{"formula": "gaseous GaMe2(OiPr)⁻", "case": "doublet, anion of: isopropoxodimethylgallium", "xc": "ωB97X-D3(BJ)", "shortest Ga–C bond length (central atom to ligand) [Å]": 2.021, "max. central atom-ligand distance d(Ga-C) [Å]": 2.035, "distance between the gallium and oxygen atoms [Å]": 1.897, "θ_C-Ga-C [°]": 114, "C-Ga-O bond angle (min.) [°]": 105, "largest ∠C–Ga–O [°]": 108}
{"formula": "gaseous GaMe2(hfac)⁺", "case": "doublet, cation of: (hexafluoroacetylacetonato)dimethylgallium", "xc": "ωB97X-D3(BJ)", "shortest Ga–C bond length (central atom to ligand) [Å]": 1.934, "max. central atom-ligand distance d(Ga-C) [Å]": 2.263, "center–ligand internuclear distance R(Ga–O) [Å]": 1.876, "θ_C-Ga-C [°]": 105, "C-Ga-O bond angle (min.) [°]": 99, "largest ∠C–Ga–O [°]": 127}
{"formula": "gaseous GaMe3(NMe3)⁺", "case": "doublet, cation of: trimethyl(trimethylamine)gallium", "xc": "ωB97X-D3(BJ)", "shortest Ga–C bond length (central atom to ligand) [Å]": 1.949, "max. central atom-ligand distance d(Ga-C) [Å]": 2.423, "distance between the gallium and nitrogen atoms [Å]": 2.065, "smallest C–Ga–C bond angle [°]": 97, "largest C–Ga–C bond angle [°]": 137, "C-Ga-N bond angle (min.) [°]": 101}
{"formula": "gaseous GaMe3(SMe2)⁺", "case": "doublet, cation of: (dimethyl sulfide)trimethylgallium", "xc": "ωB97X-D3(BJ)", "shortest Ga–C bond length (central atom to ligand) [Å]": 1.946, "max. central atom-ligand distance d(Ga-C) [Å]": 2.412, "distance between the gallium and sulfur atoms [Å]": 2.408, "smallest C–Ga–C bond angle [°]": 98, "largest C–Ga–C bond angle [°]": 141, "C-Ga-S bond angle (min.) [°]": 94}